Simulation summary

[HSE06 with spin–orbit coupling] interface of In0.5Ga0.5As0.5P0.5 with AlAs, strained to GaAs (001): electron barrier from the first layer into the second = 0.212 eV, hole barrier from the first layer into the second = 0.440 eV, theoretical first layer's gap = 1.32 eV, theoretical second layer's gap = 1.97 eV
[r2SCAN+rVV10] rutile-structured TiO2(100) covered by V(110): spacing = 1.24 Å